Computed values

Crystal	Case	Method	Remark	Result
reaction acac* → CH3C(CH)O* + CH3CO* on Ir(211)	acac: acetylacetonate	r2SCAN+rVV10//rev-vdW-DF2	not checked against measurements	reaction energy for separately adsorbed reactants and products -0.60 eV
amorphous HfO2 with 6.7×10¹⁴ OH/cm²	reaction O-H* + ZrCp(NMe2)3 → O-Zr(C5H5)(NMe2)2* + HNMe2 (ZrCp(NMe2)3 = (cyclopentadienyl)tris(dimethylamido)zirconium), cell footprint 1.19 nm²	ωB97M-V//r2SCAN+rVV10	not checked against measurements; one patch of a glass that a learned potential made	reaction energy to the adsorbed products, relative to the separated reactants -1.61 eV; reaction energy from the separated reactants to the separated products -1.19 eV; reaction energy from the separated reactants to the separated products, with the surface annealed -1.28 eV; byproduct desorption energy, E_des 0.42 eV